Simulation summary

When one impact of a neutral 25 eV Ar atom on β-phase Si<sub>3</sub>N<sub>4</sub>(0001) with NH<sub>2</sub> at 6.0 and NH at 6.0 per nm², following replacement of 4.0 NH<sub>2</sub> per nm² with F (incident at 90° to the surface plane, undeflected path 1.43 Å from F and 1.64 Å from H, respectively 0.2 and 0.8 Å beneath the highest host atom, depth positive below that atom, target temperature 0 K) is calculated with r²SCAN molecular dynamics (remark: one trajectory, not a mean), the gain in potential energy (at 1.2 fs) is -0.03 eV, the gain in potential energy (at 7.1 fs) is 0.09 eV, the gain in potential energy (at 13 fs) is 1.07 eV, the gain in potential energy (at 19 fs) is 4.21 eV, the gain in potential energy (at 26.9 fs) is 8.43 eV and the gain in potential energy (at 31.4 fs) is 11.42 eV.

When the aqueous equilibrium [Co(NH2OH)2(H2O)4]²⁺ + NH2OH ⇌ [Co(NH2OH)3(H2O)3]²⁺ + H2O (ligand, in any protonation state: hydroxylamine) is calculated with PBE0-D3(BJ)/SMD//B3LYP-D4 with no outer waters (remark: the same calculation in ωB97M-V/SMD missed its lab check; the method's mean absolute error on like measurements is 10.0 log units), the log10 of the binding constant at 25 °C is 2.4.

When an O atom (bonded to 2 Si at 1.64 to 1.74 Å with an angle of 148°; 1.7 Å from the defect's centre; 0.2 Å into the amorphous HfO2 from the interface) at a Si dangling bond (backed by two Si and one O) (charge -1; 0.1 Å into the Si from the interface) in a stack of HfO<sub>2</sub>/Si(001) interface is calculated with HSE06 ΔSCF (remark: atoms' shifts narrowly missed their lab check; one small model of the interface), the core-level O 1s binding-energy shift (relative to the mean line inside the amorphous HfO2 without the defect) is 0.08 eV.

When an orthorhombic (Pca2_1) HfO<sub>2</sub>(111) ferroelectric capacitor with Ru(0001) electrodes at zero bias (6 cation planes thick, hcp Ru strained to fit the film, abrupt single-domain model, polarization counted from cubic fluorite, with 1/2 N added for each outermost cation at its top interface, polarized toward the top interface, planes counted from the interface that the polarization points away from) is calculated with r²SCAN+rVV10 (remark: not checked against measurements), the mean cation Bader charge in cation plane 1 is 2.57 e, the mean cation Bader charge in cation plane 2 is 2.66 e, the mean cation Bader charge in cation plane 3 is 2.66 e, the mean cation Bader charge in cation plane 4 is 2.66 e, the mean cation Bader charge in cation plane 5 is 2.66 e and the mean cation Bader charge in cation plane 6 is 2.58 e.